Simulation summary

IrNiGe2Si2 (R-3m), neutral Si-on-Ir antisite, 24-atom cell; DFT (r2SCAN); electronic density of states near the Fermi level (within about 0.4 eV) 0.307 states/eV per atom
Nb2CSb (R-3m), (11-20) surface, 8.2 Å film; HSE12s; electronic density of states near the Fermi level (within about 0.2 eV) 0.578 states/eV per atom
rhombohedral ordered Cd0.25Hg0.75Te (R3m, rhombohedral), neutral Hg vacancy (site 1 of 3), 32-atom cell, from the pure elements; PET-MAD-S 1.6+D3(BJ) (machine-learned potential); formation energy 1.5 eV
hexagonal SrPtGa (P-6m2, hexagonal), neutral C at an interstitial site, 24-atom cell, from the pure elements; DFT (LDA) (remark: doubtful: it includes the strain energy of another functional's geometry); formation energy 2.0 eV